Calculations on N(CH3)3/NiAl(100) (Al-terminated) with r²SCAN+rVV10//rev-vdW-DF2 (remark: the same calculation in rev-vdW-DF2 missed its lab check) yield an adsorption energy (negative if bound) of -1.28 eV and a formation energy (against CH4(g), NH3(g) and H2(g)) of 1.68 eV.

With rev-vdW-DF2 on r²SCAN+rVV10 geometries, we obtain for one C atom interacting with a free-standing 1H-MoS2 monolayer containing one V_S on its top face (remark: r2SCAN+rVV10 missed the one such barrier measured; bonds of the sheet break open; new bonds form within the sheet; a lower site may be missing; only between two bound sites, not for getting free; partly strain, at r2SCAN+rVV10's lattice constant) a barrier to pass through the sheet from where it lands (from above) of 4.32 eV and a barrier to pass through the sheet from where it lands (from below) of 0.80 eV.